Calculated properties

At the r2SCAN+rVV10 level, Pb4HgBr8 (C2/m) shows a formation energy from the elements of -0.9 eV atom⁻¹.
According to r2SCAN+U shifted to the HSE06 gap, NiScAlO4 (Imma) has a threshold energy for direct absorption of 1 per micrometer of 5.43 eV, a computed absorption threshold measured from the band-gap energy of 0.54 eV, a threshold energy for direct absorption of 10 per micrometer of 5.71 eV, a direct optical absorption coefficient α at λ = 589 nm of 0.00 per μm and an ideal PCE at 0.5 μm absorber thickness (direct transitions only) of 0.0 %.
At the r2SCAN meta-GGA level, PtSmSi (I4₁md, no. 109) shows a Re ε_r at 633 nm wavelength of -4.3 and an imaginary dielectric function ε_2(633 nm) of 13.
According to r2SCAN+rVV10 shifted to the HSE06 gap, N2S3Cl2 (P21) has a refractive index n (λ → ∞) of 2.32, an optical permittivity ε_opt of 5.36, a real refractive index (589 nm) of 2.61, a static electronic birefringence of 0.306, a birefringence Δn at 589 nm of 0.425 and a threshold energy for direct absorption of 1 per micrometer of 2.62 eV.
At the r2SCAN meta-GGA level, Cu₂O₅P (Pnnm, no. 58) shows a total magnetic moment per atom of 0.0 μB per atom.
At the r2SCAN meta-GGA level, InPtTi₄ (C2/m, no. 12) shows a DOS at the Fermi level (SOC included) of 0.66 per eV per atom.
According to r2SCAN+rVV10, NpMnNa₂Te₄ (P2/m, no. 10) has a mean net atomic charge of Na from Bader analysis of 0.85 e, a mean net atomic charge of Mn from Bader analysis of 1.04 e, a mean net atomic charge of Np from Bader analysis of 1.67 e and a mean net atomic charge of Te from Bader analysis of -1.10 e.
According to r2SCAN meta-GGA, Co₄ScP₂ (P4₂/mnm, no. 136) has an average Bader volume of Sc of 10.0 Å3, an average Bader volume of Co of 10.8 Å3 and an average Bader volume of P of 15.0 Å3.